Calculated properties

formula, space group, case, theory, remark, surface energy [J/m²]
Ag5TlIn7, Imm2, (110) surface, r²SCAN, -, 0.6
spinel MgSc2Se4, -, (100) face, r²SCAN, may be polar, 0.7
La4PbSb2, I-42d, (100) face, r2SCAN+rVV10, -, 0.9
CuHf4N3, R-3m, (01-18) face, r²SCAN, -, 1.6
ZnMnSi2O6, C2/c, (100) face, r²SCAN, -, 1.0
Zn3Ga2Ge3N8, P-4, (111) face, r²SCAN, may be polar, 2.4
Ti4Ga2AlGe5, I-4m2, (114) face, r²SCAN, -, 1.5
Sr8BiAl11O24Se2, P-4, (201) face, r²SCAN, perhaps lowered by a distortion, 1.1